At the PBEsol level, Sb at the Σ9 (221)[1-10] symmetric tilt grain boundary in fcc Cu (one solute atom per 0.77 nm²) (remark: only its sign in r2SCAN was checked against measurements) shows a Rice-Wang change in the work of separation per solute atom (negative if embrittling) (solute at its most stable site on either fracture surface) of -1.68 eV.